Computed values

Calculations on the (100) surface of tetragonal FeMnAs (terminated by a half layer of FeMnAs over FeMnAs) with DFT-r2SCAN yield a surface energy γ of 1.32 J/m².

With r2SCAN+rVV10, we obtain for the (010) surface of orthorhombic BiLa3Se6 (Cmc21, #36) (terminated by 3 Se over Bi) a surface energy γ of 0.64 J/m².